Simulation summary

Compound; System; Functional; Remark; Result
oxygen interstitial (O_i) in a-In-Ga-Zn-O with In:Ga:Zn = 2:3:1; at a site where it rests at charge 0 as a peroxide ion, with O bonded to Ga at 2.09 Å, In at 2.26 Å, In at 2.42 Å, and O bonded to In at 2.18 Å, In at 2.28 Å, Fermi level at the conduction band minimum, against ½O2; r2SCAN; "a learned potential made the glass; not checked against measurements, and a related check on crystals missed; one site in one model"; E_f (q = 0) 0.67 eV
near-interface H interstitial in HfO₂/Ge(001); 0.2 Å into the amorphous HfO2 from interface 1, the upper (001) face of Ge against HfO2, bonded to 1 O at charge +1, bonded to 1 O at charge -1, Fermi level at the VBM of Ge, against H2 molecules; r2SCAN; "one site in one model; includes a wider rearrangement of the stack; the H stays a proton, with its electrons on the stack's own atoms; not checked against measurements"; "E_f (q = 0) -0.31 eV; E_f (q = -1) -0.06 eV"
cyclo[CCHCHCHCH] adsorbed on Ir(111) precovered with 3.9 N per nm²; 1.03 nm² cell; r2SCAN+rVV10//rev-vdW-DF2; the same calculation in rev-vdW-DF2 missed its lab check on clean surfaces; "formation energy relative to CH₄(g) and H₂(g) 5.66 eV; change in E_ads with respect to the pristine surface (positive = less strongly bound) 0.43 eV"
interstitial O in non-crystalline In-Ga oxide of metal ratio In:Ga = 2:1; at a site where it rests at charge 0 as a peroxide ion, with O bonded to In at 2.18 Å, In at 2.23 Å, In at 2.26 Å, and O bonded to In at 2.17 Å, In at 2.43 Å, In at 2.56 Å, Fermi level at the conduction band minimum, against ½O2; HSE06 (relaxed in HSE06); "a learned potential made the glass; not checked against measurements, and a related check on crystals missed; one site in one model; a lower form of another sort isn't counted"; E_f (q = -1) 0.78 eV
interstitial oxygen near the interface between amorphous Al₂O₃ and the underlying amorphous SiO₂; 3.4 Å into the amorphous Al2O3 from interface 1, bonded to 1 O + 1 Si at charge +1, bonded to 2 Si at charge -2, Fermi level at the VBM of amorphous Al2O3, against O2 molecules; HISS; "one site in one model; the defect moves or rebonds away from this site; not checked against measurements"; E_f (q = 0) 1.00 eV
PtF adsorbed on the Pt (111) facet; -; r2SCAN+rVV10//rev-vdW-DF2; the same calculation in rev-vdW-DF2 missed its lab check; formation energy relative to Pt(s), HF(g) and H₂(g) 0.98 eV
SiH3SiHSiH3 adsorbed on Si-terminated CoSi2(111) precovered with 5.4 Co per nm²; 1.12 nm² cell; r2SCAN+rVV10//rev-vdW-DF2; "the same calculation in rev-vdW-DF2 missed its lab check on clean surfaces; may include the slab's own magnetism; an adsorbed state may be short-lived"; formation energy relative to SiH₄(g) and H₂(g) -3.62 eV
interstitial H near the interface of amorphous SiO2 on β-Ga2O3(-201); 0.1 Å into the β-Ga2O3 from interface 2, bonded to 1 O at charge +1, bonded to 1 Ga at charge -1, Fermi level at the VBM of β-Ga2O3, against H2 molecules; r2SCAN; "one site in one model; not checked against measurements"; E_f (q = +1) -3.30 eV
adsorbed SiH on Si-terminated Mo₃Si(110) carrying 8.9 pre-adsorbed C per nm²; 1.35 nm² cell; RPBE//rev-vdW-DF2; "the same calculation in rev-vdW-DF2 missed its lab check on clean surfaces; the surface itself rearranges; the layer rearranges into a higher form than its reference, and a lower one may exist; may include a further rebuilding of the surface"; formation energy relative to SiH₄(g) and H₂(g) 0.35 eV
Si on Hf's site near the interface of orthorhombic Hf0.5Zr0.5O2(100) on amorphous SiO2; 6.3 Å into the orthorhombic Hf0.5Zr0.5O2 from interface 1, at a site bonded to 7 O, Fermi level at the VBM of orthorhombic Hf0.5Zr0.5O2, against Si and hcp Hf; HSE06; "one site in one model; a hybrid's energy for a metal is a doubtful reference; not checked against measurements"; "E_f (q = +2) 2.13 eV; E_f (q = +1) 3.43 eV; E_f (q = 0) 4.44 eV; E_f (q = -1) 9.56 eV; E_f (q = -2) 14.47 eV"
V_C near the nitrided SiO₂/4H-SiC interface on the polar faces; 5.8 Å into the 4H-SiC from interface 2, the C face, (000-1), of 4H-SiC against nitrided SiO2, at a site bonded to 4 Si, Fermi level at the VBM of 4H-SiC, against graphite; HSE06; "one site in one model; not checked against measurements"; "E_f (q = +2) 1.64 eV; E_f (q = +1) 3.18 eV; E_f (q = 0) 4.82 eV; E_f (q = -1) 7.64 eV; E_f (q = -2) 10.40 eV"
CH₃O adsorbed on PF₃-precovered Rh(111) with 3.0 PF₃ per nm²; 1.01 nm² cell; optB88-vdW//rev-vdW-DF2; the same calculation in rev-vdW-DF2 missed its lab check on clean surfaces; "E_form (ref. CH₄(g), H₂O(g), H₂(g)) 0.68 eV; change in E_ads with respect to the pristine surface (positive = less strongly bound) -0.08 eV"
interstitial O₂ molecule in a-GaZnO with Ga:Zn = 5:1; mean over sites beside voids, Fermi level at the conduction band minimum, against O2 gas; r2SCAN; "a learned potential made the glass; not checked against measurements, and a related check on crystals missed; without dispersion"; "E_f (q = 0) 0.74 eV; E_f (q = -1) -0.08 eV; E_f (q = -2) -0.73 eV"
SiH3SiH2SiH2 adsorbed on Si-terminated tetragonal WSi2(112) precovered with 4.8 CH3 per nm²; 1.24 nm² cell; RPBE//rev-vdW-DF2; the same calculation in rev-vdW-DF2 missed its lab check on clean surfaces; "formation energy relative to SiH₄(g) and H₂(g) 1.56 eV; change in E_ads with respect to the pristine surface (positive = less strongly bound) 1.79 eV"
Si on C's site near the interface of Al2O3 on 4H-SiC(0001); 0.5 Å into the 4H-SiC from interface 2, the C face, (000-1), of 4H-SiC against Al2O3, at a site bonded to 1 O + 3 Si, Fermi level at the VBM of 4H-SiC, against Si and graphite; r2SCAN; "one site in one model; not converged with the cell's size; not checked against measurements"; E_f (q = +1) 0.61 eV
CNH adspecies on the Al termination of NiAl(100); -; rev-vdW-DF2; this method missed its lab check; E_form (ref. CH₄(g), NH₃(g), H₂(g)) 0.88 eV
Al/Ru-terminated RuAl(110) with adsorbed N(CH₃)₂; -; r2SCAN+rVV10//rev-vdW-DF2; "the same calculation in rev-vdW-DF2 missed its lab check; the slab's lower magnetic state isn't used"; E_form (ref. CH₄(g), NH₃(g), H₂(g)) 1.42 eV
interstitial O near the interface of HfO2/SiO2 on Si(110); 0.0 Å into the amorphous SiO2 from interface 1, the upper (110) face of Si against SiO2, bonded to 2 Si at charge +2, bonded to 2 Si at charge 0, Fermi level at the VBM of Si, against O2 molecules; HISS; "one site in one model; not checked against measurements"; E_f (q = 0) -4.42 eV
Al(CH₃)₃Cl adsorbed on the Al/Cu-terminated (101) surface of θ-CuAl₂; -; rev-vdW-DF2; this method missed its lab check; formation energy ΔE_f with respect to solid aluminum and gaseous CH₄, HCl and H₂ -0.10 eV
adsorbed SiHI₂ on Si-terminated TaSi₂(10-12) carrying 7.9 pre-adsorbed Br per nm²; 1.53 nm² cell; RPBE//rev-vdW-DF2; "the same calculation in rev-vdW-DF2 missed its lab check on clean surfaces; the surface itself rearranges; the layer has a lower arrangement that the search missed; may include a further rebuilding of the surface"; E_form (ref. HI(g), SiH₄(g), H₂(g)) 0.74 eV
Al(C2H5)3F adsorbed on Al-terminated D023-ZrAl3(110); -; optB88-vdW//rev-vdW-DF2; the same calculation in rev-vdW-DF2 missed its lab check; formation energy ΔE_f with respect to solid aluminum and gaseous CH₄, HF and H₂ 0.73 eV
interstitial hydrogen near the interface between amorphous SiO₂ and monolayer MoS₂; 0.4 Å into the monolayer MoS2 from interface 2, bonded to 1 O at charge +1, bonded to 1 S at charge -1, Fermi level at the VBM of monolayer MoS2, against H2 molecules; HSE06+D3(BJ); "one site in one model; includes a wider rearrangement of the stack; not checked against measurements"; E_f (q = +1) -0.53 eV
NH₂ adsorbed on the Mo(110) surface with 2.3 preadsorbed EtCp ligands per nm²; 1.75 nm² cell; RPBE//rev-vdW-DF2; the same calculation in rev-vdW-DF2 missed its lab check on clean surfaces; formation energy relative to NH₃(g) and H₂(g) -0.04 eV
N substituting for O near the interface of SiO₂ on Si₃N₄; 1.4 Å into the amorphous SiO2 from interface 2, at a site bonded to 2 Si, Fermi level at the VBM of amorphous Si3N4, against N2 molecules and O2 molecules; HISS; "one site in one model; not checked against measurements"; "E_f (q = +1) 4.68 eV; E_f (q = 0) 5.18 eV; E_f (q = -1) 6.95 eV"
interstitial O near the interface of amorphous HfO2 on monolayer MoS2; 3.7 Å into the amorphous HfO2 from interface 2, bonded to 1 Hf + 1 O at charge +1, bonded to 3 Hf at charge -2, Fermi level at the VBM of monolayer MoS2, against O2 molecules; r2SCAN+rVV10; "one site in one model; the defect moves or rebonds away from this site; not checked against measurements"; E_f (q = 0) 0.48 eV
O-site Cl dopant in low-density a-InGaZnO₄ (5.53 g/cc); at an O site originally bonded to In at 2.14 Å, In at 2.18 Å, In at 2.25 Å, In at 2.26 Å, Fermi level at the conduction band minimum, against ½Cl2 and ½O2; r2SCAN; "a learned potential made the glass; not checked against measurements; one site in one model"; E_f (q = +1) 0.28 eV
interstitial indium near the interface between amorphous Al₂O₃ and the underlying amorphous InGaZn₄O₇; 6.4 Å into the amorphous InGaZn4O7 from interface 1, bonded to 5 O at charge +3, Fermi level at the VBM of amorphous InGaZn4O7, against tetragonal In; HSE06; "one site in one model; includes a wider rearrangement of the stack; the defect moves or rebonds away from this site; not converged with the cell's size; a hybrid's energy for a metal is a doubtful reference; not checked against measurements"; E_f (q = +3) -6.15 eV
CHOH adsorbed on CH₂CHCH₂-precovered Ru(0001) with 2.9 CH₂CHCH₂ per nm²; 1.02 nm² cell; optB88-vdW//rev-vdW-DF2; "the same calculation in rev-vdW-DF2 missed its lab check on clean surfaces; an adsorbed state may be short-lived"; "E_form (ref. CH₄(g), H₂O(g), H₂(g)) 1.48 eV; change in E_ads with respect to the pristine surface (positive = less strongly bound) 0.32 eV"
interstitial oxygen near the interface between amorphous HfO₂ and the underlying amorphous In₂O₃; 5.0 Å into the amorphous In2O3 from interface 2, bonded to 2 In + 1 O at charge +2, bonded to 3 In at charge -2, Fermi level at the VBM of amorphous In2O3, against O2 molecules; r2SCAN; "one site in one model; includes a wider rearrangement of the stack; not converged with the cell's size; not checked against measurements"; "E_f (q = -1) 2.05 eV; E_f (q = -2) 2.98 eV"
CH₃CH(CH₃)NH adspecies on the Al termination of Ni₂Al₃(10-11); -; optB88-vdW//rev-vdW-DF2; the same calculation in rev-vdW-DF2 missed its lab check; E_form (ref. CH₄(g), NH₃(g), H₂(g)) 0.12 eV
oxygen interstitial (O_i) in a-In-Ga-Zn-O with In:Ga:Zn = 1:1:4; at a site where it rests at charge 0 as a peroxide ion, with O bonded to Zn at 2.00 Å, In at 2.20 Å, and O bonded to Zn at 1.97 Å, Zn at 1.99 Å, Fermi level at the conduction band minimum, against ½O2; HSE06 (relaxed in HSE06); "a learned potential made the glass; not checked against measurements, and a related check on crystals missed; one site in one model; includes a lasting rearrangement of the glass; a lower form of another sort isn't counted"; E_f (q = -1) 0.03 eV
Si(CH₃)₃ on Al/Cu-terminated η2-CuAl(001) (axis setting b < c < a); -; RPBE//rev-vdW-DF2; the same calculation in rev-vdW-DF2 missed its lab check; E_form (ref. CH₄(g), SiH₄(g), H₂(g)) 1.09 eV